Within r2SCAN shifted to the HSE06 gap + spin-orbit coupling, Sr2NpO5(OH) (P1) is found to have a RI at 589 nm (vibration direction 32° from a) of 1.94, a refractive index at 589 nm in a direction 51° from the b axis of 2.06 and an index of refraction at 589 nm for light polarized 37° from the c-axis of 2.07.